DFT results

Compound  System  Method  Remark  Result
half-monolayer (2×1) phase of O in triply coordinated sites on Mo(110)  Zr atom (bonded to 4 N, and to 2 O of the surface) of intact adsorbed Zr(NMe2)4, adsorbed at an areal density of 0.89/nm²  PBEsol ΔSCF on r2SCAN+rVV10 geometries  its lab check passed, but had no case like this; partly dissociated, with a bond stretched by over 18%; its calibration, in a metal, may not carry over; less sure for a transition metal in a compound  core-level Zr 3d5/2 binding energy (from the Fermi level, calibrated to one measured line) 180.50 eV
(1̄11)-oriented monoclinic ZrO₂ after surface hydroxylation (4.5 × 10¹⁴ OH/cm² in bridging sites)  surface Zr atom (bonded to 6 O, and to N of the adsorbate; 1.5 Å below the adsorbate-free surface's top heavy atom) beside intact adsorbed pyridine, adsorbed at an areal density of 0.75/nm²  PBEsol ΔSCF on r2SCAN+rVV10 geometries  its lab check passed, but had no case like this; its calibration, in a metal, may not carry over; less sure for a transition metal in a compound  core-level Zr 3d5/2 binding energy (from the vacuum level of the adsorbate-free surface, calibrated to one measured line) 185.59 eV
amorphous SiO₂ with 4.1 OH groups/nm²  Zr atom (in C4H12N2Zr; bonded to 2 N, and to 2 O of the surface) of the adsorbed product of the step O-H* + O-Zr(NMe2)3* → (O)2Zr(NMe2)2* + HNMe2 (earlier: Zr(NMe2)4 binds at O-H and loses NMe2 as HNMe2), adsorbed at an areal density of 0.69/nm²  r2SCAN ΔSCF on r2SCAN+rVV10 geometries  its lab check passed, but had no case like this; one small patch, and a learned potential made the glass; the surface is metastable, as it has a lower form; its calibration, in a metal, may not carry over; the product may have lower forms; less sure for a transition metal in a compound  core-level Zr 3d5/2 binding energy (from the vacuum level of the adsorbate-free surface, calibrated to one measured line) 186.77 eV
bare Si(100) in the p(2×2) buckled-dimer reconstruction  Zr atom (bonded to 4 N, and to 2 Si of the surface) of intact adsorbed Zr(NMe2)4, adsorbed at an areal density of 0.85/nm²  PBEsol ΔSCF on r2SCAN+rVV10 geometries  its lab check passed, but had no case like this; its calibration, in a metal, may not carry over; less sure, as electrons probably drifted into a level that the hole pulls down; less sure for a transition metal in a compound  core-level Zr 3d5/2 binding energy (from the vacuum level of the adsorbate-free surface, calibrated to one measured line) 185.31 eV
amorphous HfO₂ with 6.7 OH groups/nm²  Zr atom (in C8H25N4Zr; bonded to 4 N, and to 2 O of the surface) of reacted Zr(NMe2)4 (turned into C8H25N4Zr (with H from the slab, on Hf and O)), adsorbed at an areal density of 0.84/nm²  r2SCAN ΔSCF on r2SCAN+rVV10 geometries  its lab check passed, but had no case like this; one small patch, and a learned potential made the glass; its calibration, in a metal, may not carry over; other products may be lower; less sure for a transition metal in a compound  core-level Zr 3d5/2 binding energy (from the vacuum level of the adsorbate-free surface, calibrated to one measured line) 185.84 eV
clean RuAl(110) surface  Zr atom (bonded to 4 N, and to Al of the surface) of intact adsorbed Zr(NMe2)4, adsorbed at an areal density of 1.00/nm²  PBEsol ΔSCF on r2SCAN+rVV10 geometries  its lab check passed, but had no case like this; its calibration, in a metal, may not carry over; less sure for a transition metal in a compound  core-level Zr 3d5/2 binding energy (from the Fermi level, calibrated to one measured line) 179.80 eV
amorphous InGaZnO₄ with 6.9 OH groups/nm²  Zr atom (in C11H24N3Zr; bonded to 3 N and 5 C, and to O of the surface) of reacted ZrCp(NMe2)3 (turned into C11H24N3Zr (with H from the slab, on Ga and O)), adsorbed at an areal density of 0.86/nm²  HSE06 ΔSCF on r2SCAN+rVV10 geometries  its lab check passed, but had no case like this; one small patch, and a learned potential made the glass; the surface is metastable, as it has a lower form; its calibration, in a metal, may not carry over; other products may be lower; less sure for a transition metal in a compound  core-level Zr 3d5/2 binding energy (from the vacuum level of the adsorbate-free surface, calibrated to one measured line) 186.50 eV
bare α-Al2O3(0001)  Zr atom (in C6H18N3Zr; bonded to 3 N, and to 3 O of the surface) of reacted ZrCp(NMe2)3 (split into C6H18N3Zr (on Al and O) and C5H5 (on Al)), coverage 0.73 per nm²  PBEsol ΔSCF on r2SCAN+rVV10 geometries  its lab check passed, but had no case like this; its calibration, in a metal, may not carry over; other products may be lower; less sure, as electrons probably drifted into a level that the hole pulls down; less sure for a transition metal in a compound  core-level Zr 3d5/2 binding energy (from the vacuum level of the adsorbate-free surface, calibrated to one measured line) 186.52 eV
β-Si₃N₄ (0001) with surface densities of 6.0 nm⁻² for NH₂ and 6.0 nm⁻² for NH  Zr atom (in C7H13N2Zr; bonded to 2 N and 5 C, and to N of the surface) of the adsorbed product of the step N-Zr(C5H5)(NMe2)2* + NH3 → N-Zr(C5H5)(NH2)(NMe2)* + HNMe2 (earlier: ZrCp(NMe2)3 binds at N-H and loses NMe2 as HNMe2), adsorbed at an areal density of 0.67/nm²  HSE06 ΔSCF on r2SCAN+rVV10 geometries  its lab check passed, but had no case like this; its calibration, in a metal, may not carry over; the product may have lower forms; less sure for a transition metal in a compound  core-level Zr 3d5/2 binding energy (from the vacuum level of the adsorbate-free surface, calibrated to one measured line) 184.52 eV
gaseous tetramethoxozirconium (Zr(OMe)4)  Zr atom (bonded to 4 O), isolated molecular species  RPBE ΔSCF on r2SCAN+rVV10 geometries  its lab check passed, but lacked some of these elements; its calibration, in a metal, may not carry over; less sure for a transition metal in a compound  core-level Zr 3d5/2 binding energy (from the vacuum level, calibrated to one measured line) 186.65 eV
bare CoSi2(111), ending in a Si-Co-Si trilayer  Zr atom (bonded to 4 N, and to 3 Co of the surface) of intact adsorbed Zr(NEtMe)4, coverage 0.91 per nm²  PBEsol ΔSCF on r2SCAN+rVV10 geometries  its lab check passed, but had no case like this; its calibration, in a metal, may not carry over; less sure for a transition metal in a compound  core-level Zr 3d5/2 binding energy (from the Fermi level, calibrated to one measured line) 180.31 eV
Ir(111), with a quarter layer of O in fcc hollows (2×2)  Zr atom (bonded to 3 N and 5 C, and to O of the surface) of intact adsorbed ZrCp(NMe2)3, coverage 0.98 per nm²  r2SCAN ΔSCF on r2SCAN+rVV10 geometries  its lab check passed, but had no case like this; its calibration, in a metal, may not carry over; less sure for a transition metal in a compound  core-level Zr 3d5/2 binding energy (from the Fermi level, calibrated to one measured line) 180.42 eV
gaseous tetraethoxozirconium (Zr(OEt)4)  Zr atom (bonded to 4 O), isolated molecular species  HSE06 ΔSCF on r2SCAN+rVV10 geometries  its lab check passed, but lacked some of these elements; its calibration, in a metal, may not carry over; less sure for a transition metal in a compound  core-level Zr 3d5/2 binding energy (from the vacuum level, calibrated to one measured line) 186.78 eV